First-principles data

Fr₂AsIBr₄ (space group I4mm) (in the Fr₂PIBr₄ lattice) was studied in DD-r2SCANH, where its calculated Eg^dir equals 4.454 eV.
When unstrained AlP (zincblende, F-43m) is measured, the smallest direct gap is 3.63 eV (at zone centre, extrapolated to 0 K). Within mTASK, zinc-blende aluminum phosphide (uniaxial [110] strain of -1%) is found to have a calculated Eg^dir of 5.002 eV.
In₃Al₂As₅ (space group R3m) (under 2 GPa pressure) was studied in r2SCANh, where its calculated Eg^dir equals 1.346 eV.
Pt₂SSe (space group P4̄m2) (uniaxial [110] strain of -3%) was studied in HSE06, where its calculated Eg^dir equals 1.449 eV, its strain energy Es equals 2.277 meV/atom and its longitudinal stress in uniaxial tension (+) or compression (−) equals -1.167 GPa.